Calculated properties

Task: estimate the PBEsol on rescaled r2SCAN geometries (VASP) result for substitutional Ge on the Si site at the (4,4) quadruple Shockley stacking fault on the (0001) plane in SiC in P6_3mc (4H structure, stacking in Zhdanov notation toward the Si-polar face, net charge 0, ΔE = E(site) − E(bulk h site)) (remark: not checked against measurements).
Answer: site energy (0.9 Å from the fault's middle towards the anion face, in hexagonal stacking) -0.001 eV and site energy (1.6 Å from the fault's middle towards the cation face, in cubic stacking) 0.030 eV

Task: estimate the r2SCAN (VASP) result for N_Ge at the ESF on the (111) plane in Ge in Fd-3m (defect charge 0, associated carrier present (high-doping regime), vs. its site in the bulk) (remark: not checked against measurements).
Answer: site energy (1.2 Å from the fault's middle, in cubic stacking) -0.033 eV, site energy (2.0 Å from the fault's middle, in hexagonal stacking) -0.012 eV, site energy (4.5 Å from the fault's middle, in hexagonal stacking) -0.002 eV, site energy (5.3 Å from the fault's middle, in cubic stacking) -0.050 eV and site energy (8.6 Å from the fault's middle, in cubic stacking) -0.005 eV

Task: estimate the HSE06 on r2SCAN geometries (VASP) result for P on As's site at the coherent twin boundary on (111) in GaAs in F-43m (a rotation twin, charge 0, relative to its site in the bulk) (remark: not checked against measurements).
Answer: site energy (1.2 Å from the fault's middle towards the cation face, in hexagonal stacking) 0.006 eV, site energy (2.1 Å from the fault's middle towards the anion face, in cubic stacking) 0.000 eV and site energy (4.5 Å from the fault's middle towards the cation face, in cubic stacking) 0.000 eV

Q: What does r2SCAN (VASP) give for substitutional Ge solute on the P site at a coherent (111) twin boundary in GaP in F-43m (rotation twin, charge state -1, relative to the same bulk site on the lower-energy side of the polar boundary) (remark: not checked against measurements; uncertain by about 0.005 eV from the potential step across the fault)?
A: The site energy (1.2 Å from the fault's middle towards the cation face, in hexagonal stacking) is 0.001 eV, the site energy (2.0 Å from the fault's middle towards the anion face, in cubic stacking) is 0.004 eV, the site energy (4.3 Å from the fault's middle towards the cation face, in cubic stacking) is -0.001 eV, the site energy (5.1 Å from the fault's middle towards the anion face, in cubic stacking) is 0.003 eV and the site energy (7.5 Å from the fault's middle towards the cation face, in cubic stacking) is 0.000 eV.

Q: What does r2SCAN (VASP) give for Re on Ru's site at the intrinsic stacking fault on (111) in Ru in Fm-3m (relative to its site in the bulk) (remark: not checked against measurements)?
A: The site energy (1.1 Å from the fault's middle, in hexagonal stacking) is -0.048 eV, the site energy (3.2 Å from the fault's middle, in cubic stacking) is 0.007 eV, the site energy (5.4 Å from the fault's middle, in cubic stacking) is 0.008 eV and the site energy (9.8 Å from the fault's middle, in cubic stacking) is 0.009 eV.

Q: What does HSE06 on r2SCAN geometries (VASP) give for Se on Si's site at the I3 (T2) stacking fault on (0001) in Si in P63/mmc (charge 0, relative to its site in the bulk) (remark: not checked against measurements)?
A: The site energy (1.2 Å from the fault's middle, in hexagonal stacking) is 0.123 eV and the site energy (2.0 Å from the fault's middle, in cubic stacking) is -0.007 eV.

Q: What does r2SCAN (VASP) give for Hf on Al's site at the intrinsic stacking fault on (111) in Al in Fm-3m (relative to its site in the bulk) (remark: not checked against measurements; the reference site may not be converged)?
A: The site energy (1.2 Å from the fault's middle, in hexagonal stacking) is -0.189 eV, the site energy (3.5 Å from the fault's middle, in cubic stacking) is -0.126 eV, the site energy (5.8 Å from the fault's middle, in cubic stacking) is 0.031 eV and the site energy (10.4 Å from the fault's middle, in cubic stacking) is -0.039 eV.

Q: What does PBEsol on rescaled r2SCAN geometries (VASP) give for Si substituting for P at an intrinsic stacking fault (ISF) on (111) in AlP in F-43m (charge state -1, relative to its bulk site on the lower-energy side of the polar fault) (remark: not checked against measurements; uncertain by about 0.005 eV from the potential step across the fault)?
A: The site energy (0.4 Å from the fault's middle towards the anion face, in hexagonal stacking) is 0.012 eV, the site energy (2.8 Å from the fault's middle towards the cation face, in hexagonal stacking) is 0.050 eV and the site energy (3.6 Å from the fault's middle towards the anion face, in cubic stacking) is -0.010 eV.